Computed values

amorphous In-Ga-Zn oxide (In:Ga:Zn = 4:1:1), nearest metal to an H on metal at interstitial H (charge -1)
functional: LAK on r2SCAN geometries
remark: such values missed their lab check, which had only other elements; a learned potential made the glass; some sites aren't minima in HSE06; some sites include a lasting rearrangement of the glass; most sites probably have a lower form
mean absolute nuclear quadrupole coupling constant C_Q of indium-115 across 15 sites where that atom is indium: 253 MHz
min abs(C_Q) for ¹¹⁵In over 15 sites where that atom is In: 166 MHz
maximum magnitude of the ¹¹⁵In quadrupolar coupling constant C_Q over 15 In sites: 376 MHz
site-to-site variation in the absolute ¹¹⁵In quadrupole coupling constant C_Q (1σ, 15 indium sites): 65 MHz
size of the quadrupole coupling C_Q of ¹¹⁵In, mean over the 9 sites where it's bonded to 4 O and 1 H: 238 MHz

non-crystalline In–Ga–Zn oxide with [In]:[Ga]:[Zn] = 2:1:2, metal with a share of the trapped electrons at an O vacancy holding one H (charge -1; with two electrons trapped on metals)
functional: r2SCAN
remark: such values missed their lab check, which had only other elements; a learned potential made the glass; most sites may ionize in a larger cell; some sites aren't minima in HSE06; some sites include a lasting rearrangement of the glass; most sites are probably less stable than at charge +1
size of the quadrupole coupling C_Q of ¹¹⁵In, mean over the 3 sites where it's bonded to 4 O and 1 H: 228 MHz
average magnitude of C_Q = e²qQ/h for ¹¹⁵In over the 5 sites with In–O coordination number 5: 244 MHz

amorphous indium gallium oxide with an atomic In:Ga ratio of 3:1, metal with a share of the trapped electrons at an O vacancy holding one H (charge -1; with two electrons trapped on metals)
functional: HSE06 on r2SCAN geometries
remark: such values missed their lab check, which had only other elements; a learned potential made the glass; most sites may ionize in a larger cell; some sites aren't minima in HSE06; some sites include a lasting rearrangement of the glass; most sites are probably less stable than at charge +1
average magnitude of C_Q = e²qQ/h for ¹¹⁵In over the 6 sites with In–O coordination number 5: 154 MHz

amorphous In-Ga-Zn oxide (In:Ga:Zn = 3:1:1), metal with a share of the trapped electrons at an O vacancy (charge 0)
functional: LAK on r2SCAN geometries
remark: such values missed their lab check, which had only other elements; a learned potential made the glass; some sites may ionize in a larger cell; some sites aren't minima in HSE06; some sites include a lasting rearrangement of the glass
average magnitude of C_Q = e²qQ/h for ¹¹⁵In over the 8 sites with In–O coordination number 5: 155 MHz

non-crystalline In–Ga–Zn oxide with [In]:[Ga]:[Zn] = 1:1:2, metal atom (of those within 4 Å) whose 1s level changes most at an O vacancy (charge +2)
functional: r2SCAN
remark: such values missed their lab check, which had only other elements; a learned potential made the glass; most sites include a lasting rearrangement of the glass
mean absolute nuclear quadrupole coupling constant C_Q of indium-115 across 7 sites where that atom is indium: 298 MHz
min abs(C_Q) for ¹¹⁵In over 7 sites where that atom is In: 176 MHz
maximum magnitude of the ¹¹⁵In quadrupolar coupling constant C_Q over 7 In sites: 380 MHz
site-to-site variation in the absolute ¹¹⁵In quadrupole coupling constant C_Q (1σ, 7 indium sites): 73 MHz

non-crystalline In–Ga–Zn oxide with [In]:[Ga]:[Zn] = 1:2:1, metal atom (of those within 4 Å) whose 1s level changes most at an O vacancy (charge +2)
functional: HSE06 on r2SCAN geometries
remark: such values missed their lab check, which had only other elements; a learned potential made the glass; some sites aren't minima in HSE06; some sites include a lasting rearrangement of the glass
mean absolute nuclear quadrupole coupling constant C_Q of indium-115 across 6 sites where that atom is indium: 244 MHz
min abs(C_Q) for ¹¹⁵In over 6 sites where that atom is In: 167 MHz
maximum magnitude of the ¹¹⁵In quadrupolar coupling constant C_Q over 6 In sites: 332 MHz
site-to-site variation in the absolute ¹¹⁵In quadrupole coupling constant C_Q (1σ, 6 indium sites): 69 MHz

non-crystalline In–Ga–Zn oxide with [In]:[Ga]:[Zn] = 3:2:1, nearest metal to an H on metal at an O vacancy holding two H (charge 0)
functional: HSE06 on r2SCAN geometries
remark: such values missed their lab check, which had only other elements; a learned potential made the glass
mean absolute nuclear quadrupole coupling constant C_Q of indium-115 across 6 sites where that atom is indium: 308 MHz
min abs(C_Q) for ¹¹⁵In over 6 sites where that atom is In: 107 MHz
maximum magnitude of the ¹¹⁵In quadrupolar coupling constant C_Q over 6 In sites: 462 MHz
site-to-site variation in the absolute ¹¹⁵In quadrupole coupling constant C_Q (1σ, 6 indium sites): 141 MHz

amorphous indium zinc oxide with an atomic In:Zn ratio of 1:1, nearest metal to an H on metal at an O vacancy holding one H (charge -1; with two electrons trapped on metals)
functional: HSE06 on r2SCAN geometries
remark: such values missed their lab check, which had only other elements; a learned potential made the glass; most sites may ionize in a larger cell; some sites aren't minima in HSE06; most sites are probably less stable than at charge +1
mean absolute nuclear quadrupole coupling constant C_Q of indium-115 across 5 sites where that atom is indium: 263 MHz
min abs(C_Q) for ¹¹⁵In over 5 sites where that atom is In: 136 MHz
maximum magnitude of the ¹¹⁵In quadrupolar coupling constant C_Q over 5 In sites: 518 MHz
site-to-site variation in the absolute ¹¹⁵In quadrupole coupling constant C_Q (1σ, 5 indium sites): 151 MHz

amorphous In2O3, metal with a share of the trapped electrons at interstitial H (charge -1; with two electrons trapped on metals)
functional: LAK on r2SCAN geometries
remark: such values missed their lab check, which had only other elements; a learned potential made the glass; most sites may ionize in a larger cell; some sites aren't minima in HSE06; most sites include a lasting rearrangement of the glass; most sites are probably less stable than at charge +1
mean absolute nuclear quadrupole coupling constant C_Q of indium-115 across 63 sites where that atom is indium: 234 MHz
min abs(C_Q) for ¹¹⁵In over 63 sites where that atom is In: 59 MHz
maximum magnitude of the ¹¹⁵In quadrupolar coupling constant C_Q over 63 In sites: 447 MHz
site-to-site variation in the absolute ¹¹⁵In quadrupole coupling constant C_Q (1σ, 63 indium sites): 82 MHz
average magnitude of C_Q = e²qQ/h for ¹¹⁵In over the 10 sites with In–O coordination number 3: 316 MHz
average magnitude of C_Q = e²qQ/h for ¹¹⁵In over the 41 sites with In–O coordination number 4: 228 MHz